First-principles data

According to GGA-PBEsol, As substituting for P in MoP [P3m1] (1 in 18) has an average DOS within approximately ±0.4 eV of the Fermi level of 0.395 states/eV per atom.

At the DFT-LDA level, TiCoSi [Pnma] shows an average DOS within approximately ±0.4 eV of the Fermi level of 0.810 states/eV per atom.

At the GGA-PBEsol level, a vanadium atom occupying a Si lattice site (site 2 of 5) in Si5CGe4 [R3m] (1-in-15 replacement) shows an average DOS within approximately ±0.4 eV of the Fermi level of 0.191 states/eV per atom, a spin polarisation of the electronic states near the Fermi level of 36.66 %, a total magnetic moment per cell of 1.215 μB and a maximum local spin moment of 1.109 μB.

At the GGA-PBEsol level, a Nb atom occupying a W lattice site in WCu5 [P6_322] (25% Nb-doped) shows an average DOS within approximately ±0.4 eV of the Fermi level of 0.640 states/eV per atom.

At the r²SCAN level, GeCSi10 [Cm] shows an average DOS within approximately ±0.4 eV of the Fermi level of 0.067 states/eV per atom.

At the LAK level, HfTiGeSi3 [C2] shows an average DOS within approximately ±0.4 eV of the Fermi level of 0.307 states/eV per atom.

According to r²SCAN, a neutral Si vacancy defect (site 1 of 5) in Si5C [P-6m2] (36-atom simulation cell) has an average DOS within approximately ±0.4 eV of the Fermi level of 0.207 states/eV per atom.

According to DFT-LDA, TiCo6Si2Ge4 [P-6m2] has an average DOS within approximately ±0.4 eV of the Fermi level of 0.742 states/eV per atom.

According to GGA-PBEsol, TiNbMoSi6 [P2] has an average DOS within approximately ±0.4 eV of the Fermi level of 0.335 states/eV per atom.

At the r²SCAN level, a Ti atom occupying a Hf lattice site in MgHfB4 [Pmmm] (12.5% Ti-doped) shows an average DOS within approximately ±0.4 eV of the Fermi level of 0.204 states/eV per atom.

According to PBE+D3(BJ), a neutral Te vacancy defect (next to 3 Sn) in CdSnGe2Te2 [R3m] (24-atom simulation cell) has an average DOS within approximately ±0.4 eV of the Fermi level of 0.460 states/eV per atom.

At the PBE+D3(BJ) level, a neutral Se vacancy (next to 3 Ta) in TaMoSe4 [P-6m2] (24-atom cell) (remark: doubtful: the average over energy may be far from the value at the Fermi level itself, and can even change the other way) shows an average DOS within approximately ±0.4 eV of the Fermi level of 0.343 states/eV per atom.